Calculations on MnSc7V8O32 (P1, #1) with r²SCAN yield a K_0 of 143 GPa. With r2SCAN+rVV10, we obtain for Ba2YbTaO6 (Fm-3m, #225) (remark: the magnetic order is undecided) a site magnetic moment (max.) of 0.94 μ_B, a magnetization of 0.08 T and an energy by which FM order is favored over the best competing order of 0.0 meV per magnetic atom. Calculations on Co2ZnGe (Fm-3m) with r2SCAN, from the Fermi surface yield a mean plasma energy ħω_p of 4.64 eV. With r2SCAN+rVV10, we obtain for the (111) face of HfB12 (hafnium dodecaboride) (Fm-3m, #225) an E_surf of 3.23 J/m^2. With r²SCAN, we obtain for Ti3Mn (Immm) a lowest antisite pair formation energy of 0.88 eV. With r²SCAN, we obtain for Pm15ScSe8O48 (P1) a mass density of 6.48 g/cm3 and a formation energy with respect to competing phases of 59 meV/atom. Calculations on the (013) surface of MgNiIn (Fddd) (no spin) with PBEsol yield a work function φ of 3.93 eV. With r2SCAN+rVV10, we obtain for the Na2ZnSnO4 (111) surface (P2/m, #10) an ionization potential (IP) of 5.00 eV. With r²SCAN, we obtain for a neutral Zn monovacancy in Li5RhZn2 (R-3m, #166) (Zn-rich) a formation energy E_f of 0.87 eV. Calculations on HfV3O9 (Cc, #9) with r2SCAN+U yield a site magnetic moment (max.) of 0.68 μ_B, a magnetization of 0.00 T and an energy by which FM order is favored over the best competing order of -1 meV per magnetic atom. Calculations on NaH2As3O9 (P-1) with DD-r2SCANH with spin-orbit coupling yield a DD-r²SCANH direct–fundamental gap difference E_g,dir − E_g of 0.01 eV. Calculations on the (10-1) face of P4O6 (phosphorus trioxide) (P21/m, #11) with r2SCAN+rVV10 yield an ionization potential (IP) of 6.76 eV. Calculations on a H interstitial in CO2 (carbon dioxide) (R-3c, #167) with r2SCAN+rVV10, against HSE06's band edges yield a trap depth of the deepest defect level, relative to the nearest band edge of 3.88 eV, a donor energy level below the bottom of the conduction band of 4.62 eV, an acceptor level position above E_v of 5.25 eV and a ΔE_form(H_i, q = +1) at the VBM of -1.34 eV. Calculations on BiSc2O2 (I4/mmm) with the RPA on formation and cohesion (on r2SCAN's orbitals) yield a compound formation energy from RPA total energies of -2.74 eV/atom and a cohesive energy in the random-phase approximation of 5.80 eV/atom. Calculations on Ca2SnGeSi2O10 (P-1, #2) with r²SCAN yield a volume of 11.5 Å³ per atom. With r²SCAN, we obtain for Ag2HgGeSe4 (I-42m) a ΔH_f of -0.25 eV/atom.